Simulation summary

compound  system  theory  remark  result
pyridine adsorbed on bare monoclinic ZrO2(001)  coverage 0.93 per nm², intact  rev-vdW-DF2//r2SCAN+rVV10  the surface is metastable, as it has a lower form; a bond of the surface opens  electronic adsorption energy ΔE_ads, exothermic negative -1.77 eV
WF6 on NH2-functionalized α-cristobalite SiO2(101) (4.9 NH2 per nm²)  coverage 0.61 per nm², intact  rev-vdW-DF2//r2SCAN+rVV10  not checked against measurements; the surface is metastable, as it has a lower form  electronic adsorption energy ΔE_ads, exothermic negative -0.68 eV
SiBr2I2 adsorbed on Si-terminated ZrSi2(021) (axes c < a < b)  -  optB88-vdW//rev-vdW-DF2  the same calculation in rev-vdW-DF2 missed its lab check; some starts fell apart, so it may be short-lived  adsorbate binding energy (negative = attractive) -0.96 eV; formation energy referenced to gas-phase HBr, SiH4, HI and H2 -3.87 eV
Al(N(CH3)2)Cl2* on Al/Ru-terminated RuAl(110)  -  optB88-vdW//rev-vdW-DF2  the same calculation in rev-vdW-DF2 missed its lab check  adsorbate binding energy (negative = attractive) -2.60 eV; formation energy with Al(s), CH4(g), NH3(g), HCl(g) and H2(g) as reference species -3.44 eV
SiCl4 on Si-terminated tetragonal WSi2(112) in the presence of preadsorbed tungsten (18.5 × 10¹⁴ atoms/cm²)  1.24 nm² cell  r2SCAN+rVV10//rev-vdW-DF2  the same calculation in rev-vdW-DF2 missed its lab check on clean surfaces; an adsorbed state may be short-lived; it may split as it lands; the layer is metastable  adsorbate binding energy (negative = attractive) -1.52 eV
H2O on Rh(111) with 11.9 preadsorbed F atoms per nm²  1.01 nm² cell  RPBE//rev-vdW-DF2  the same calculation in rev-vdW-DF2 missed its lab check on clean surfaces  adsorbate binding energy (negative = attractive) -0.77 eV; weakening of adsorption relative to the clean surface (positive if weaker) -0.69 eV
Hf(NEtMe)4 adsorbed on hydroxylated bixbyite In2O3(111), with 3.4 bridging OH per nm²  coverage 0.56 per nm², intact  RPBE-D3//r2SCAN+rVV10  not checked against measurements; at best metastable, as a reacted form is lower in r2SCAN+rVV10; a bond of the surface opens  electronic adsorption energy ΔE_ads, exothermic negative -1.47 eV
atomic Cl adsorbed on Ni/Si-terminated NiSi(111) precovered with 8.6 CO per nm²  1.16 nm² cell  optB88-vdW//rev-vdW-DF2  the same calculation in rev-vdW-DF2 missed its lab check on clean surfaces; the surface itself rearranges; the layer rearranges into a higher form than its reference, and a lower one may exist  adsorbate binding energy (negative = attractive) -3.41 eV; weakening of adsorption relative to the clean surface (positive if weaker) 0.41 eV
hexafluoroacetylacetone (enol) adsorbed on bare TiN(111), ending in Ti  coverage 1.08 per nm², intact  r2SCAN+rVV10  this method missed its lab check; the slab's magnetism is unchecked; the slab's magnetism is probably much exaggerated; at best metastable, as a reacted form is lower in r2SCAN+rVV10  electronic adsorption energy ΔE_ads, exothermic negative -5.24 eV
MoO2Cl2 on mono-Br-terminated Si(100)-(2×1), both dimer atoms carrying one Br each  coverage 0.85 per nm², intact  ωB97M-V//r2SCAN+rVV10  not checked against measurements; at best metastable, as a reacted form is lower in r2SCAN+rVV10  electronic adsorption energy ΔE_ads, exothermic negative -0.37 eV
atomic Cl adsorbed on Si-terminated C54-TiSi2(111) precovered with 1.7 C6H6 per nm²  1.82 nm² cell  rev-vdW-DF2  this method missed its lab check on clean surfaces  adsorbate binding energy (negative = attractive) -3.38 eV
I atom on the mixed Co/Si-terminated CoSi(100) surface bearing 3.4 CO/nm²  1.17 nm² cell  rev-vdW-DF2  this method missed its lab check on clean surfaces  adsorbate binding energy (negative = attractive) -2.77 eV; weakening of adsorption relative to the clean surface (positive if weaker) -0.07 eV
MeOH adsorbed on bare tetragonal SrTiO3(001), TiO2-ended  coverage 0.83 per nm², intact  ωB97M-V//r2SCAN+rVV10  the real surface's reconstruction is left out  electronic adsorption energy ΔE_ads, exothermic negative -1.17 eV
SiH2I2 adsorbed on Ru/Si-terminated CsCl-type RuSi(110) precovered with 3.1 PF3 per nm²  0.97 nm² cell  rev-vdW-DF2  this method missed its lab check on clean surfaces; it may split as it lands  adsorbate binding energy (negative = attractive) -0.85 eV; weakening of adsorption relative to the clean surface (positive if weaker) 1.04 eV
SiH3(NiPr2) on clean Cu(100)  coverage 0.99 per nm², intact  vdW-DF2  the same calculation in r2SCAN+rVV10 missed its lab check; at best metastable, as a reacted form is lower in r2SCAN+rVV10  electronic adsorption energy ΔE_ads, exothermic negative -0.59 eV
HNMe2 adsorbed on bare amorphous Al2O3  coverage 0.90 per nm², intact  r2SCAN+rVV10  not checked against measurements; one small patch, and a learned potential made the glass  electronic adsorption energy ΔE_ads, exothermic negative -1.91 eV
H2O on Mo(110) with 5.3 preadsorbed Cl atoms per nm²  1.12 nm² cell  rev-vdW-DF2  this method missed its lab check on clean surfaces  adsorbate binding energy (negative = attractive) -0.60 eV; weakening of adsorption relative to the clean surface (positive if weaker) 0.08 eV
InMe3 adsorbed on β-Si3N4(0001) with 6.0 Cl and 6.0 NH per nm²  coverage 0.67 per nm², intact  r2SCAN+rVV10  not checked against measurements; at best metastable, as a reacted form is lower in r2SCAN+rVV10  electronic adsorption energy ΔE_ads, exothermic negative -0.45 eV
AlHCl2 adsorbed on Al-terminated D023-ZrAl3(110)  -  rev-vdW-DF2  this method missed its lab check  adsorbate binding energy (negative = attractive) -2.16 eV; formation energy relative to Al(s), HCl(g) and H2(g) -3.83 eV
RuCp2 adsorbed on bare Ge(111), with adatoms and rest atoms (2×2)  coverage 0.60 per nm², intact  rev-vdW-DF2//r2SCAN+rVV10  the same calculation in r2SCAN+rVV10 missed its lab check  electronic adsorption energy ΔE_ads, exothermic negative -0.59 eV
SiH4 adsorbed on Si-terminated PtSi(011) (axes b < a < c) precovered with 4.4 PF3 per nm²  1.58 nm² cell  optB88-vdW//rev-vdW-DF2  the same calculation in rev-vdW-DF2 missed its lab check on clean surfaces; the layer rearranges into a lower form than its reference; the search may have missed a lower arrangement of the layer  adsorbate binding energy (negative = attractive) -0.33 eV; weakening of adsorption relative to the clean surface (positive if weaker) -0.05 eV
AlI3 on θ-CuAl2(001), Al-terminated, precovered with acac at 2.2 nm⁻²  1.83 nm² cell, acac: acetylacetonate  optB88-vdW//rev-vdW-DF2  the same calculation in rev-vdW-DF2 missed its lab check on clean surfaces; the layer rearranges into a higher form than its reference, and a lower one may exist; the layer has a lower arrangement that the search missed  adsorbate binding energy (negative = attractive) -1.55 eV
adsorbed I atom on the Si-terminated NbSi2(10-12) surface precovered with 3.9 N(CH3)2/nm²  1.53 nm² cell  RPBE//rev-vdW-DF2  the same calculation in rev-vdW-DF2 missed its lab check on clean surfaces  adsorbate binding energy (negative = attractive) -1.50 eV; weakening of adsorption relative to the clean surface (positive if weaker) 0.75 eV
Ni(Me-amd)2 adsorbed on Al/Ni-terminated NiAl(110) precovered with 12.2 Al per nm²  1.64 nm² cell, Me-amd: N,N'-dimethylacetamidinate  RPBE//rev-vdW-DF2  the same calculation in rev-vdW-DF2 missed its lab check on clean surfaces; the surface itself rearranges; an adsorbed state may be short-lived  adsorbate binding energy (negative = attractive) -2.75 eV; weakening of adsorption relative to the clean surface (positive if weaker) -1.77 eV
Ru(acac)3 on the Al-covered Ru(10-15) surface (Al coverage 5.9 nm⁻²)  1.69 nm² cell, acac: acetylacetonate  r2SCAN+rVV10//rev-vdW-DF2  the same calculation in rev-vdW-DF2 missed its lab check on clean surfaces  adsorbate binding energy (negative = attractive) -3.27 eV
Si2H6 on hydroxylated wz-ZnO(0001) with 5.6 nm⁻² bridging OH  coverage 0.92 per nm², intact  HSE06-D3//r2SCAN+rVV10  not checked against measurements; the slab has an unscreened polarization field; at best metastable, as a reacted form is lower in r2SCAN+rVV10; a bond of the surface opens  electronic adsorption energy ΔE_ads, exothermic negative -1.13 eV
GaMe3 adsorbed on bare 4H-SiC(11-20)  coverage 0.93 per nm², intact  r2SCAN+rVV10 in VASP  this method missed its lab check; partly dissociated, with a bond stretched by over 18%; at best metastable, as a reacted form is lower in r2SCAN+rVV10  electronic adsorption energy ΔE_ads, exothermic negative -2.66 eV
TaCl5 on the Si-terminated (10-12) surface of TaSi2 precovered with 6.5 I/nm²  1.53 nm² cell  RPBE//rev-vdW-DF2  the same calculation in rev-vdW-DF2 missed its lab check on clean surfaces; the surface itself rearranges; an adsorbed state may be short-lived; the search may have missed a lower arrangement of the layer  adsorbate binding energy (negative = attractive) 0.43 eV
XeF2/r-TiO2(110) (clean)  coverage 0.87 per nm², intact  RPBE-D3//r2SCAN+rVV10  not checked against measurements; depends on the slab's thickness; at best metastable, as a reacted form is lower in r2SCAN+rVV10  electronic adsorption energy ΔE_ads, exothermic negative -0.62 eV
TaF5 on the Al-terminated (110) surface of Al3Ta precovered with 2.9 I/nm²  1.4 nm² cell  RPBE//rev-vdW-DF2  the same calculation in rev-vdW-DF2 missed its lab check on clean surfaces; an adsorbed state may be short-lived  adsorbate binding energy (negative = attractive) -0.65 eV; weakening of adsorption relative to the clean surface (positive if weaker) 0.23 eV
AlHCl2 adsorbed on Al-terminated Ni2Al3(10-11)  -  optB88-vdW//rev-vdW-DF2  the same calculation in rev-vdW-DF2 missed its lab check  adsorbate binding energy (negative = attractive) -2.46 eV; formation energy relative to Al(s), HCl(g) and H2(g) -4.37 eV
Si(OEt)4 adsorbed on GaN(0001), with NH2 on three in four of the top Ga atoms and NH3 on the rest  coverage 0.95 per nm², intact  HSE06-D3//r2SCAN+rVV10  not checked against measurements; the slab has an unscreened polarization field  electronic adsorption energy ΔE_ads, exothermic negative -0.87 eV